DFT results

Compound	System	Theory	Remark	Quadrupole coupling C_Q of ⁶⁷Zn [MHz]
low-density a-InGaZnO₄ model with ρ = 4.75 g·cm⁻³	Zn atom (bonded to 4 O; 1.94 Å from the defect) at an O vacancy (charge +2; the missing O was bonded to 2 In and 2 Zn; nearest metals Zn at 1.9 Å, Zn at 2.3 Å, In at 2.3 Å, In at 3.0 Å and Zn at 3.3 Å)	LAK on r2SCAN geometries	such values missed their lab check; a learned potential made the glass; the structure isn't a minimum in HSE06; includes a lasting rearrangement of the glass	22.9